First-principles data

| Crystal | Space group | Theory | Result |
|---|---|---|---|
| Cr2AlC MAX phase | P63/mmc | PBE+D3 | elastic stiffness c33 380 GPa; elastic stiffness c44 146 GPa; elastic stiffness c66 149 GPa |
| orthorhombic BaNiF4 | Cmc2_1 | PBE0 | heat of formation -3.29 eV atom⁻¹ |